## NH2Cl3 (P21/m)
r2SCAN+D4 results
theoretical lowest direct bandgap: 2.71 eV